{"compound": "rock-salt ZrN", "space_group": "Fm-3m", "system": "-0.8% biaxial strain in the (111) plane", "method": "r2SCAN-L", "density of states within about 0.2 eV of the Fermi energy [states/eV per atom]": 0.338, "⟨v_F⟩ [10⁵ m/s]": 9.899, "energy relative to the unstrained structure [meV atom⁻¹]": 2.037, "mean biaxial stress (tension positive) [GPa]": -3.377}
{"compound": "NbTi₂SiC₄", "space_group": "P3m1, no. 156", "method": "HSE06 hybrid DFT", "density of states within about 0.2 eV of the Fermi energy [states/eV per atom]": 0.407}
{"compound": "VMnGa", "space_group": "I4mm, no. 107", "system": "+0.75% uniaxial strain along [001]", "method": "HSE06 hybrid DFT", "density of states within about 0.2 eV of the Fermi energy [states/eV per atom]": 0.554, "⟨v_F⟩ [10⁵ m/s]": 4.232, "energy relative to the unstrained structure [meV atom⁻¹]": 0.465, "σ_uniaxial (tensile > 0) [GPa]": 1.369}
{"compound": "Ba4SbAs", "space_group": "P4/mmm", "method": "OFR2", "density of states within about 0.2 eV of the Fermi energy [states/eV per atom]": 0.667}